Task: estimate the PBEsol result for zinc aluminum gallium selenide (ZnAlGaSe₄) (space group I-4, no. 82).
Answer: single-crystal elastic constant C33 67.54 GPa, single-crystal elastic constant C44 36.12 GPa, highest Γ-point phonon frequency of the simulation cell 365.3 1/cm, E_mix (ref. ZnAl₂Se₄ and ZnGa₂Se₄, both I-4) 1.594 meV per atom, νH 0.247 and longitudinal acoustic velocity (polycrystalline average) 3.993 km/s

Q: What does SevenNet-0 (machine-learned potential) give for PbAs2O6 (space group P-31m)?
A: The atomic volume is 13.3 Å³ per atom.

Task: estimate the r²SCAN result for a neutral I interstitial in gamma-CuI (space group F-43m) (32-atom cell, I-rich).
Answer: defect formation energy 2.46 eV

Task: estimate the PBE+D3(BJ) result for a two-dimensional structure of Pt₄SeS₅Te₂ (remark: doubtful).
Answer: ionisation energy 5.31 eV

Q: What does HSE06@PBE give for Ga₂S₃ (digallium trisulfide) (space group R-3c, no. 167)?
A: The theoretical bandgap is 1.14 eV.
In the lab, Ga2S3 (Cc) shows a band gap of 3.2 eV.

Q: What does PBE give for a neutral H interstitial in Ge3Si3N8 (space group P-6) (28-atom cell, from the pure elements) (remark: doubtful: it includes the strain energy of another functional's geometry)?
A: The defect formation energy is 2.59 eV.

Q: What does PBE+D3(BJ) give for the Te_S defect in pyrite-type copper disulphide (Te doping level: 12.5%)?
A: The near-Fermi-level density of states (DOS, window half-width ≈ 0.4 eV) is 0.519 states/eV per atom.

Task: estimate the PBE+D3(BJ) result for BiSbTe₃ (space group C2/m, no. 12).
Answer: atomic volume 32.6 Å³ per atom